P solute at the fcc Ir Σ3 (112)[11̄0] STGB, 1.38 at/nm² of solute by DFT-PBEsol (remark: the same calculation in r2SCAN missed its lab check) → segregation energy at the most favorable segregation site, referenced to the lowest-energy bulk Ir site (negative means segregation is favorable) -1.23 eV